Calculations on the 121Sb Mössbauer parameters of Pd5GaSb in No. 123 with r2SCAN meta-GGA yield a δIS (Sb, rel. to InSb) of 1.97 mm/s, a quadrupole coupling eQV_zz at the Sb site of 3.27 mm/s, a main component Vzz of the EFG tensor at Sb of -7.46 ×10²¹ V/m² and a (Vxx − Vyy)/Vzz at the Sb site of 0.00.
Calculations on Ca3Ge2 in No. 127 with r2SCAN meta-GGA yield a Ge 4s PDOS per atom integrated over occupied states of 1.7, a centre of gravity of the occupied Ge 4s states with respect to the Fermi energy of -7.92 eV, a Ge 4p PDOS per atom integrated over occupied states of 3.9 and a centre of gravity of the occupied Ge 4p states with respect to the Fermi energy of -1.70 eV.
Calculations on Ta3Cu3N in No. 227 with r2SCAN meta-GGA yield a mean atoms-in-molecules (AIM) charge on Ta of 1.09 e, a mean atoms-in-molecules (AIM) charge on Cu of -0.44 e and a mean atoms-in-molecules (AIM) charge on N of -1.95 e.
Calculations on CHLiO2 in No. 15 with r²SCAN+rVV10 (remark: elastically unstable) yield an elastic tensor component C44 of 3.1 GPa, an elastic tensor component C55 of 6.3 GPa, an elastic tensor component C66 of 0.3 GPa, an elastic tensor component C15 of -2.7 GPa, an elastic tensor component C25 of 1.3 GPa and an elastic tensor component C35 of 2.8 GPa.
Calculations on Ra2AgO3 in No. 71 with r2SCAN meta-GGA yield a T_lum (film thickness 10 nm) of 79 %, a width of the energy range where the principal components of Re ε differ in sign of 1.59 eV and an average imaginary part of the interband relative permittivity (800–2500 nm) of 0.02.
With r2SCAN meta-GGA, we obtain for Mg8Sn4Bi in No. 221 a lightness (L*) of 78, an a* of -1, a CIELAB b* (+ yellow, − blue) of -11 and a CIELAB chroma C* of 11.
Calculations on ThRh2Cd in No. 123 with r2SCAN meta-GGA yield a real part ε1 of the complex permittivity for 633 nm light of 14 and an ε″(633 nm) of 26.
Calculations on UB12 in No. 225 with r2SCAN meta-GGA yield a reflectance trough wavelength of 630 nm and a reflectivity at the bottom of the spectral dip of 39 %.